DFT results

## TiN(111) with a complete NH monolayer at the would-be N positions, Br atom (bonded to Hf; accepting an H bond from N; one of 4 alike) of intact adsorbed HfBr4, coverage = 1.08/nm2
RPBE ΔSCF on r2SCAN+rVV10 geometries results
remark: not checked against measurements; an idealized termination
core-level Br 3d5/2 binding-energy shift (relative to Br bonded to Hf in gaseous HfBr4, after adding the adsorbate-free surface's work function): -5.46 eV

## bare, unpassivated (-111) surface of the monoclinic polymorph of HfO2, Br atom (bonded to O of the surface) of reacted Br2 (split into Br (on Hf) and Br (on O)), coverage = 0.76/nm2
HSE06 ΔSCF on r2SCAN+rVV10 geometries results
remark: not checked against measurements; other products may be lower; less sure, as electrons probably drifted into a level that the hole pulls down
core-level Br 3d5/2 binding-energy shift (relative to Br bonded to Br in gaseous Br2): -1.28 eV

## hydroxylated cubic bixbyite In2O3(111) (3.4 bridging OH/nm²), Br atom (bonded to In of the surface; accepting an H bond from O) of reacted HBr (split into Br (on In) and H (on O)), coverage = 0.56/nm2
HSE06 ΔSCF on r2SCAN+rVV10 geometries results
remark: not checked against measurements; other products may be lower
core-level Br 3d5/2 binding-energy shift (relative to Br bonded to H in gaseous HBr): -4.36 eV

## O-covered Ir(111) (0.25 ML, fcc sites, 2×2), Br atom (bonded to Ti) of intact adsorbed TiBr4, coverage = 0.98/nm2
r2SCAN ΔSCF on r2SCAN+rVV10 geometries results
remark: not checked against measurements; at best metastable, as a reacted form is lower; a bond of the surface opens
core-level Br 3d5/2 binding-energy shift (relative to Br bonded to Ti in gaseous TiBr4, after adding the adsorbate-free surface's work function): -1.96 eV
initial-state part of the Br 3d5/2 shift (relative to Br bonded to Ti in gaseous TiBr4, after adding the adsorbate-free surface's work function): -0.20 eV
final-state (screening) part of the Br 3d5/2 shift (relative to Br bonded to Ti in gaseous TiBr4, after adding the adsorbate-free surface's work function): -1.76 eV